Simulation summary

| Formula | Space group | Functional | Remark | net spin moment [Bohr magnetons per atom] |
|---|---|---|---|---|
| Pb5Bi2Te8 | P-3m1 | r2SCANh | - | 0.00 |
| Ruddlesden–Popper Nd2Ti2O5S2 | - | r2SCAN+rVV10 | 4f moments left out | 0.00 |
| SrPd2Sn4 | Cmcm | r2SCAN+rVV10 | - | 0.00 |
| MnFe2Co4Ge | I4/mmm | r2SCAN | - | 1.88 |